| Crystal | Space group | Functional | Remark | Bulk-to-shear modulus ratio | Longitudinal speed of sound [km s⁻¹] | Sound velocity v_T (shear mode) [km s⁻¹] | Mean sound speed [km s⁻¹] | Θ_D [K] | κ_min [W m-1 K-1] |
|---|---|---|---|---|---|---|---|---|---|
| Ba2AgZnN | P21/m | r2SCAN+rVV10 | metallic, and in good metals electrons carry most of the heat | 3.01 | 2.80 | 1.34 | 1.51 | 150 | 0.34 |
| BiSe2 | #12 | r2SCAN+rVV10 | - | 1.93 | 2.31 | 1.28 | 1.42 | 136 | 0.28 |